First-principles data

zinc-blende ZnS in F-43m, As on Zn's site | r2SCAN | local magnetic moment on the As atom in charge state 0, within its PAW sphere 0.35 μ_B